DFT results

Formula, Symmetry, System, Theory, Mean distance to the closest neighbouring atom [Å], Extent of the slab's atomic coordinates along the surface normal [Å], Minimum interatomic distance [Å]
MgLaNiAl, Cmc21, "(110) surface, 4.0 Å film", DFT (r2SCAN), 2.461, 3.056, 2.348
(100) Ca2Sc2Sb2P surface, No. 139, thickness t = 4.8 Å, DFT (r2SCAN), 2.761, 3.580, 2.520
(101) MoIr surface, No. 123, thickness t = 8.9 Å, DFT (r2SCAN), 2.627, 6.602, 2.621
(010) In2CrTeO8 surface, No. 65, thickness t = 10.3 Å, DFT (r2SCAN), 1.946, 9.387, 1.829